Calculated properties

We ran HSE06 hybrid DFT on a neutral Sc vacancy (next to 4 As and 2 Se) in Sc5As4Se [I4/m] (30-atom cell, from the pure elements) (remark: doubtful: it includes the strain energy of another functional's geometry) and found that its ΔEf is 3.6 eV.
We ran HSE06 hybrid DFT on a (112̄0)-oriented slab of Mg₄PtPdGe₂ (thickness ≈ 9 Å) (remark: doubtful: this k-mesh is coarse for a metal) and found that its E_vac − EF is 4.0 eV.
We ran vdW-DF-C09 on Co₂Pt₂Cu₅ [Imm2] and found that its calculated E_gap is 0.0 eV.
We ran PET-OMat-S (machine-learned potential) on a (010) slab of Y₂IrSi [Amm2] (thickness t = 8.3 Å) and found that its surface energy γ is 1.1 J/m².
When the (110) surface of MgNbPt2 [P4/mmm] (4.0 Å film) is calculated with DFT (PBEsol), the E_vac − EF is 4.4 eV.
We ran r²SCAN+rVV10 on a (100) slab of LaFeSi₃ [I4mm] (thickness t = 8.3 Å) (remark: doubtful: the cells may be in different spin or electronic states, so their differences needn't come from the stated change) and found that its surface energy γ is 1.6 J/m².
We ran HSE06 hybrid DFT on Nb₁₂Se₃S [Fm3̄] (remark: doubtful: it includes the strain energy of another functional's geometry) and found that its formation energy is -0.3 eV/atom.
When a substitutional As impurity at the S site (As_S) (next to 2 Al) in AcAlS₃ [C2/m] (1 out of 18) is calculated with r²SCAN+rVV10, the substitutional energy is 3.1 eV.
We ran HSE06 hybrid DFT on a (101) slab of Sr₅Mg₄Zn [P4/mmm] (thickness t = 4.0 Å) and found that its E_vac − EF is 2.9 eV.
When BiGaSnTe [R3m] is calculated with DFT-LDA, the DOS within ~0.4 eV of EF is 0.137 states/eV per atom.
When a neutral Mg antisite on the Ca site (Mg_Ca) in CaMg₂PBi [P3m1] (45-atom host supercell, chemical potentials taken from the elemental phases) is calculated with r2SCAN meta-GGA, the ΔEf is 2.0 eV.
When the (100) surface of CaCo2B2N [I4/mmm] (6.9 Å film) is calculated with r²SCAN+rVV10, the DOS within ~0.2 eV of EF is 0.340 states/eV per atom and the maximum local spin moment is 1.419 Bohr magnetons.